Calculated properties

Within GGA-PBEsol, monoclinic NaLiNb4O10 (C2/m) (remark: doubtful: the cell and its end members may not have kept one structure) is found to have a mixing enthalpy with respect to Cmmm NaNb2O5 and Cmmm LiNb2O5 of 0.072 meV atom⁻¹.